Relaxed structures from a DFT study of the gas-phase reaction MoH2Cp2 + SiF(OSiH3)3 → MoH2CpF + Si(OSiH3)3(cyclo[CHCHCHCHCH]); second reactant: a molecular model of a fluoride, surface modeled: silica

They can include metastable forms and fragments. Learned potentials proposed many of the starting structures.

A free molecule (5 C, 1 F, 7 H and 1 Mo atoms, singlet), relaxed in ωB97X-D3(BJ):
14
pbc="F F F"
Mo -0.038 1.208 0.174
C -0.469 -0.772 -1.026
H -1.085 -0.826 -1.921
C 0.915 -0.417 -0.991
H 1.54 -0.218 -1.86
C 1.338 -0.444 0.383
H 2.352 -0.283 0.75
C 0.182 -0.751 1.181
H 0.148 -0.852 2.265
C -0.913 -0.975 0.29
H -1.933 -1.213 0.588
F 0.36 2.968 0.579
H -0.843 1.45 -1.257
H -1.553 1.125 0.845

The reactants' complex (10 C, 1 F, 21 H, 1 Mo, 3 O and 4 Si atoms, singlet), relaxed in ωB97X-D3(BJ):
40
pbc="F F F"
Mo 1.56 -0.94 0.063
C -0.382 -2.196 0.29
H -1.38 -1.797 0.132
C 0.315 -2.208 1.527
H -0.073 -1.823 2.467
C 1.596 -2.808 1.325
H 2.338 -3.011 2.093
C 1.672 -3.161 -0.063
H 2.506 -3.671 -0.542
C 0.45 -2.773 -0.705
H 0.186 -2.923 -1.75
C 3.763 -0.382 0.05
H 4.491 -0.774 0.758
C 3.049 0.839 0.177
H 3.106 1.524 1.02
C 2.231 1.006 -0.971
H 1.563 1.845 -1.153
C 2.429 -0.106 -1.844
H 1.986 -0.235 -2.829
C 3.386 -0.963 -1.207
H 3.79 -1.883 -1.626
H 0.228 0.037 -0.204
H 1.343 -0.101 1.492
F -2.234 -0.062 1.77
Si -2.451 1.099 0.702
O -2.428 0.46 -0.778
Si -1.632 0.515 -2.217
H -2.641 0.867 -3.251
H -0.578 1.556 -2.214
H -1.067 -0.814 -2.538
O -3.915 1.727 0.973
Si -5.291 1.866 0.081
H -6.252 2.683 0.859
H -5.87 0.525 -0.184
H -4.995 2.535 -1.212
O -1.316 2.217 0.895
Si -0.13 2.703 1.925
H 1.111 2.94 1.154
H 0.093 1.701 2.992
H -0.557 3.987 2.539
